{"formula": "am-InGaZnO4", "case": "O atom (bonded to 2 Ga and 1 Zn; 3.32 Å from the defect) at an O vacancy (charge +2; the missing O was bonded to 1 Ga and 2 Zn; nearest metals Zn at 2.3 Å, Zn at 3.0 Å, Ga at 3.4 Å, Zn at 3.5 Å and Ga at 3.6 Å)", "xc": "DFT (r2SCAN)", "remark": "such values missed their lab check; a learned potential made the glass; includes a lasting rearrangement of the glass", "nuclear quadrupole coupling constant C_Q of ¹⁷O [MHz]": 4.80, "η (EFG)": 0.55}